- PtNi (space group P4/mmm, tetragonal), keeping the NiFe lattice: PET-OMat-S (machine-learned potential) shear modulus (Hill average) 167.2 GPa, Young's modulus (Hill average) 452.3 GPa, elastic constant C11 947.6 GPa, elastic constant C12 299.4 GPa, elastic constant C13 407.2 GPa, elastic constant C33 579.0 GPa
- Rh4MgO8 (space group R3m, rhombohedral): MACE-MPA-0 (machine-learned potential) shear modulus (Hill average) 28.47 GPa, Young's modulus (Hill average) 78.82 GPa, elastic constant C11 174.3 GPa, elastic constant C12 108.3 GPa, elastic constant C13 84.98 GPa, elastic constant C33 135.1 GPa
- Zr4GeSi7 (space group C2, monoclinic): PET-OMat-S (machine-learned potential) shear modulus (Hill average) 80.65 GPa, Young's modulus (Hill average) 196.8 GPa
- ScCdGe (space group P63mc): PET-OMAD-S (machine-learned potential) shear modulus (Hill average) 22.47 GPa, Young's modulus (Hill average) 61.67 GPa, elastic constant C11 111.5 GPa, elastic constant C12 95.99 GPa, elastic constant C13 51.34 GPa, elastic constant C33 111.1 GPa